3R-MoS2 (R3m), free-standing 2D crystal, 5 layers by PBE+D3(BJ) → orientationally averaged effective hole mass (harmonic average) 0.689 m_e
SrNi2Ge2 (I4/mmm) by PBEsol → formation energy -0.55 eV/atom
LiCu2P2 (I4/mmm) by PBE → D(E) averaged from about 0.4 eV below to about 0.4 eV above EF 0.203 states/eV per atom
Pt3SSe5 (P3m1), neutral Se-on-S antisite, 36-atom cell, from the pure elements by PBE+D3(BJ) → energy of formation 0.05 eV
As2Sb2Br3Cl3I6, free-standing 2D crystal by PBE0@PBE → calculated energy gap 4.48 eV
(0001) hcp Lu surface, 21.9 Å film by PBE+D3(BJ) (remark: doubtful: it includes the strain energy of another functional's geometry) → surface energy γ 1.42 J/m2
(010) Ag2PdO2 surface (Immm), 4.6 Å film by PBE → surface energy γ 0.71 J/m2
PtInSn (Pmmn) by PBEsol → bulk modulus K 107 GPa
CdAl2SnO6 (P-3m1), neutral interstitial Li, 30-atom cell by r²SCAN+D3(BJ) → calculated largest eigenvalue gap in the neighborhood of the Fermi level 0.644 eV, calculated highest occupied to lowest unoccupied eigenvalue gap 0.000 eV
sinoite (Si2N2O), neutral Si self-interstitial, 30-atom cell, from the pure elements by PET-OMat-S (machine-learned potential) → energy of formation 5.26 eV
(111) CoCu2 surface (Fm-3m), 12.8 Å film by PBEsol (remark: doubtful: the cells may differ in a second way, such as a distortion that only some of them made, so their differences needn't come from the stated change) → D(E) averaged from about 0.2 eV below to about 0.2 eV above EF 1.158 states/eV per atom, spin polarization near the Fermi level -74.16 %, largest atomic spin magnetic moment 1.585 Bohr magnetons
TiIrO4 (Cmmm) by PBEsol → D(E) averaged from about 0.4 eV below to about 0.4 eV above EF 0.368 states/eV per atom
CoPtNi (P3m1) by PBEsol → a 2.616 angstrom, cell parameter along the c axis 6.211 angstrom, volumetric mass density 14.10 g/cm^3, mean NN distance 2.481 angstrom, minimum distance between any two atoms 2.413 angstrom
ZrSn3S8 (C2/m), neutral H interstitial, 24-atom cell, from the pure elements by PBE+D3(BJ) → energy of formation 0.11 eV
(11-20) La2Au2SnAs surface (P-6m2), 9.4 Å film by PBE → mean NN distance 2.825 angstrom, slab thickness between the outermost nuclei 7.907 angstrom, minimum distance between any two atoms 2.506 angstrom
ordered Sc0.6In0.4N (C2/m), neutral In-on-Sc antisite (site 2 of 2), 30-atom cell, from the pure elements by PBEsol → energy of formation 4.50 eV
Sn2Ge3SeTe4 (Cm) by PET-OMAD-S (machine-learned potential) → volume 27.5 Å^3/atom
CdZnSe2 (P3m1) by PBE (remark: doubtful: it includes the strain energy of another functional's geometry) → formation energy -0.63 eV/atom
ordered In0.5Ga0.5S (R3m) by PET-OMAD-S+D3(BJ) (machine-learned potential) → bulk modulus K 39 GPa
(001) rocksalt GaN surface, 6.3 Å film by PBEsol+D3 (remark: doubtful: it includes the strain energy of another functional's geometry) → surface energy γ 1.37 J/m2
PbCdSSe (R3m) by PBE → volume 25.2 Å^3/atom
ZnSe, (10-10) film, about 10 Å thick, with O for the outermost Se by PBE → mean NN distance 2.221 angstrom, thickness between the outermost atoms 6.677 angstrom, substituent–host nearest-neighbor distance in the film 1.883 angstrom
Na3LiC2O6 (Cm) by r²SCAN+D3(BJ) → conduction-band effective mass 0.66 m_e
LiAu3 (Fmmm) by revTPSS → D(E) averaged from about 0.4 eV below to about 0.4 eV above EF 0.226 states/eV per atom